DFT results

Formula & Symmetry & System & Theory & Remark & Result \\
\hline
Co2Al3 & I4/mmm, no. 139 & - & r2SCAN meta-GGA & - & lattice constant a 2.931 Å; unit cell dimension c 14.17 Å \\
SrI2 & R-3m & sheet, 3 layers & HISS & - & valence band maximum below the vacuum level 7.71 eV \\
Cd2Si & Fm-3m, no. 225 & - & DFT-LDA & - & near-Fermi-level density of states (DOS, window half-width ≈ 0.4 eV) 0.253 states/eV per atom \\
LaOH & R-3m & neutral La vacancy, 24-atom cell & r2SCAN meta-GGA & - & mean outward NN displacement Δr around the defect 0.593 Å; maximum host-atom displacement 1.187 Å \\
MgAsP & Pna21 & - & WC & - & orientationally averaged effective hole mass (harmonic average) 0.851 m0 \\
MnNiGe(001) slab & Pnma, no. 62 & 10.5 Å thick film & DFT (PBEsol) & - & near-Fermi-level density of states (DOS, window half-width ≈ 0.2 eV) 0.570 states/eV per atom; spin polarisation near the Fermi level -18.63 %; maximum local spin moment 3.474 Bohr magnetons \\
BaPdIn(10-10) slab & P-62m, no. 189 & 13.4 Å thick film & HISS & - & calculated E_gap 0.00 eV \\
pyrite-type RhO2(001) slab & - & 14.4 Å thick film & r2SCAN+D3(BJ)-ATM & - & surface energy γ 2.06 J/m^2 \\
Al5NAs3Sb & P1, no. 1 & Si(Sb), substituted fraction x = 1/4 & MACE-MPA-0 (machine-learned potential) & - & substitution energy 0.60 eV \\
Sr2AlBiO6 & P21/c, no. 14 & V(Bi)^×, supercell size: 40 atoms & r2SCAN+D3(BJ)-ATM & - & calculated highest occupied to lowest unoccupied eigenvalue gap 0.139 eV \\
Pd7Te & Fm-3m, no. 225 & Pd(Te)^×, supercell size: 32 atoms & vdW-DF & - & near-Fermi-level density of states (DOS, window half-width ≈ 0.4 eV) 1.398 states/eV per atom \\
AuHgS(001) slab & C2/m, no. 12 & 19.4 Å thick film & PET-OMAD-S (machine-learned potential) & - & surface energy γ 0.59 J/m^2 \\
Cu2ZrSSeTe & P-1, no. 2 & Se(Cu)^× (next to 1 Cu, 2 S, 2 Se and 2 Zr), vs. pure elements, 24 atoms/cell & HSE06 hybrid DFT & doubtful: it includes the strain energy of another functional's geometry & formation enthalpy 2.43 eV \\
wolframite-type MgMoO4 & - & Si(Mg), substituted fraction x = 1/4 & r2SCAN meta-GGA & doubtful: two programs disagree under PBEsol & maximum local spin moment 0.508 Bohr magnetons \\
VMo3N4 & P-6m2 & - & RPA@r2SCAN & - & formation energy from the elements -0.53 eV/atom \\
LiLaO2 & P4/nmm, no. 129 & - & HSE06 hybrid DFT & - & lattice constant a 3.531 Å; unit cell dimension c 9.267 Å; crystallographic density Dx 5.112 g/cm3; mean nearest-neighbour (NN) spacing 2.165 Å; average La nearest-neighbor distance 2.124 Å \\